1. reaction Rh(acac)(CO)2* + O* → Rh(CH3C(O)CHC(CH2)O)(CO)2* + OH* on Rh(100), acac: acetylacetonate: RPBE//rev-vdW-DF2 reaction barrier referenced to the separately adsorbed reactants 1.03 eV
2. the reaction Al(CH3CH(CH2)CH3)2* + ZrCp2Cl2* → Al(CH3CH(CH2)CH3)2Cl* + ZrCp2Cl* on Al-terminated D023-ZrAl3(110): optB88-vdW//rev-vdW-DF2 (remark: the same calculation in rev-vdW-DF2 missed its lab check) reaction barrier referenced to the separately adsorbed reactants 0.54 eV